First-principles data

Q: What does r2SCAN+rVV10 give for a surface Si atom (bonded to Cl and 2 Ge, and to O of the adsorbate; 1.7 Å below the adsorbate-free surface's top heavy atom) beside reacted N2O (split into N2 (with no bond to the surface) and O (on Si)) on Si0.5Ge0.5(100)-(2×1), with one Cl on each dimer atom (coverage 0.82 per nm²) (remark: one random arrangement of the alloy; other products may be lower)?
A: The silicon–chlorine bond length is 2.03 Å, the shortest Si-Ge bond distance is 2.38 Å, the largest bonded Si–Ge distance is 2.46 Å and the surface–adsorbate Si–O bond length is 1.63 Å.